First-principles data

crystal	space group	system	functional	remark	result
the reaction Ti(N(CH3)2)3Cp(g) + SiH3N(CH3)2(g) → TiSi(s) + HN(CH3)2(g) + 3 CH3NCH2(g) + 5/2 C2H4(g)	-	-	ωB97M-V with measured sublimation enthalpies and rev-vdW-DF2's formation energy of the solid	this method missed its lab check	reaction enthalpy at 298 K 3.38 eV
amorphous oxide with a metal composition of In:Ga:Zn = 2:3:1	-	O atom (bonded to 2 Ga and 1 Zn; 3.11 Å from the defect) at interstitial H (charge +1; as a hydroxyl; nearest metals Ga at 2.3 Å, Zn at 2.5 Å, In at 2.6 Å, Ga at 3.0 Å and In at 3.2 Å)	LAK on r²SCAN geometries	such values missed their lab check; a learned potential made the glass	quadrupole coupling C_Q of ¹⁷O 4.28 MHz
cubic AuAl2	Fm-3m, no. 225	self-supporting film (orientation (110), thickness 2.97 nm), at 300 K, for charge transport in the [1-10] direction in a slab of 14 atomic planes	r²SCAN	not checked against measurements	ballistic conductance per width (Fermi level shifted by -0.2 eV) 25.2 G₀/nm; ballistic conductance per width (Fermi level shifted by -0.1 eV) 24.9 G₀/nm; ballistic conductance per width (Fermi level shifted by +0.1 eV) 24.2 G₀/nm; ballistic conductance per width (Fermi level shifted by +0.2 eV) 22.5 G₀/nm
CH3NH2(a) → CH3NH(a) + H(a) on the Si-terminated (110) face of Mo5Si3	-	-	r²SCAN+rVV10//rev-vdW-DF2	the same calculation in rev-vdW-DF2 missed its lab check	activation barrier from the adsorbed reactant 0.84 eV; energy of the transition state relative to the gas-phase reactant -0.34 eV
wurtzite AlN	P63mc	Hf on Al's site next to Sc on Al's site, charge -1, spin 1, about Cs symmetry, nucleus: Al with 4 N at 1.87 to 1.92 Å, 4.63 Å from the atom with the most spin	r²SCAN on HSE06 geometries	the isotropic part lacks core polarization	isotropic ²⁷Al hyperfine coupling a 7.61 MHz; axial ²⁷Al hyperfine coupling b (A∥ = a + 2b) 0.44 MHz
gaseous FeH2(CO)2	-	name: dicarbonyldihydridoiron	binary-encounter-Bethe (BEB) theory on Hartree-Fock orbitals with an ωB97M-V threshold	not checked against measurements	total electron-impact ionization cross section at 10 eV 0.0256 Å²; total electron-impact ionization cross section at 12 eV 0.378 Å²
tetragonal ZrSiO4	I4_1/amd, no. 141	Si-site Be (BeSi)	DD-RSH-CAM	-	transition level above valence band (+2/+1) 1.29 eV; transition level below conduction band (+2/+1) 6.70 eV; transition level above valence band (+1/0) 1.98 eV; transition level below conduction band (+1/0) 6.02 eV; transition level above valence band (0/-1) 2.58 eV; transition level below conduction band (0/-1) 5.42 eV
the gas-phase oxidative addition Rh(C2H4)(acac) + CH3OH → RhH(C2H4)(CH3O)(acac)	-	acac: acetylacetonate	transition-state theory with Eckart tunneling on PBE0-D3(BJ)//ωB97X-D3(BJ)	the same calculation in ωB97M-V missed its lab check on rates; may be far slower at low pressure	log10 of the rate constant in cm³ molecule⁻¹ s⁻¹ (100 °C, high-pressure limit) -15.9; log10 of the rate constant in cm³ molecule⁻¹ s⁻¹ (200 °C, high-pressure limit) -15.7; log10 of the rate constant in cm³ molecule⁻¹ s⁻¹ (300 °C, high-pressure limit) -15.5; log10 of the rate constant in cm³ molecule⁻¹ s⁻¹ (400 °C, high-pressure limit) -15.3
h-BN	P6_3/mmc, no. 194	Si–H defect pair (Si_B–H_i), at the measured lattice, charge +1, spin 1/2, about Cs symmetry, nucleus: N with 2 B at 1.43 to 1.44 Å and 1 Si at 1.69 Å, 1.69 Å from the atom with the most spin, mean of 2 alike	HSE	this charge is never the stable one	principal ¹⁴N hyperfine value (smallest in size) 11.3 MHz; principal ¹⁴N hyperfine value (middle in size) 11.6 MHz; principal ¹⁴N hyperfine value (largest in size) 20.7 MHz; core-polarization part of the isotropic ¹⁴N hyperfine coupling -2.64 MHz
pre-reaction complex of the gas-phase protolysis ScBr3 + (CH3)3CNH2 → Sc((CH3)3CNH)Br2 + HBr	-	spin-zero state	r²SCAN-D4//ωB97X-D3(BJ)	not checked against measurements	enthalpy at 298 K relative to the separated reactants -171.3 kJ/mol
hexagonal Ti2AlN	P6_3/mmc, no. 194	N-site Zn (ZnN)	r²SCAN	-	Bader charge of Zn -1.34 e; magnetic moment of Zn 0 μB; relaxation volume 18.3 Å³; shortest Zn-Ti distance 2.31 Å
HfO2 in the antipolar Pbca structure, dual-substituted on the cation sublattice with 3.12% Mg and 3.12% Mo	-	0 GPa, Hf30MgMoO64 quasirandom supercell, single configuration	r²SCAN+rVV10	-	mean Bader charge of Mg 1.78 e; mean Bader charge of Hf 2.73 e; mean Bader charge of Mo 2.85 e; mean Bader charge of O -1.35 e
amorphous In-Ga-O with In:Ga = 3:1	-	O atom (neighbours Ga at 1.98 Å (which has 5 O), In at 2.19 Å (4 O), In at 2.26 Å (6 O), In at 2.30 Å (5 O); 2.63 Å from the defect) at an O vacancy holding one H (charge +1; as H on metal; the missing O was bonded to 3 In and 1 Ga; nearest metals In at 2.1 Å, In at 2.1 Å, Ga at 2.4 Å, In at 2.6 Å and In at 3.6 Å)	r²SCAN	such values missed their lab check; a learned potential made the glass	quadrupole coupling C_Q of ¹⁷O -1.47 MHz; field-gradient asymmetry η 0.51
silanol-terminated SiO2(101) in the α-cristobalite structure, αOH = 4.9 OH/nm² (single silanols only)	-	reaction O-Mn(C5H5)* + H2S → O-Mn(SH)* + CpH (co-reactant's ligand exchange; following O-H* + MnCp2 → O-Mn(C5H5)* + CpH; the grafted Mn is bonded to one O and one OH of the surface), periodic surface cell, 1.63 nm²	transition-state theory on ωB97M-V//r²SCAN+rVV10	r2SCAN+rVV10 missed its lab check on barriers; the reference surface isn't in its lowest form; the reference surface relaxed to a lower form	log10 of the rate constant of crossing the barrier in s⁻¹ (from the adsorbed state, 300 °C) 6.8; log10 of the rate constant of crossing the barrier in s⁻¹ (from the adsorbed state, 400 °C) 7.6
gaseous YI2	-	name: yttrium diiodide	G0W0@ωB97X-D3(BJ)//ωB97X-D3(BJ)	not checked against measurements	binding energy of occupied level 7 (counted from the highest, with levels of like energy grouped) 33.5 eV; binding energy of occupied level 8 (counted from the highest, with levels of like energy grouped) 33.9 eV
non-crystalline Al3O3N	-	reaction Al-N + NH3 → Al-NH2 + H-N of one molecule with one Al-N bond, at one 1.91 Å bond picked as typical, with the attacked Al bonded to 1 O and 3 N, and the leaving N to 4 Al at angles of 87°, 113° and 114° to the bond, at the transition state	r²SCAN+rVV10	a learned potential made the glass; other bonds change too; the attacked bond doesn't fully break	imaginary wavenumber with the rest of the glass held still 319 cm-1; distance from the attacked Al to the leaving N 2.09 Å; distance from the attacked Al to the molecule's N 2.13 Å; distance from the molecule's N to the transferred H 1.51 Å; distance from the leaving N to the transferred H 1.15 Å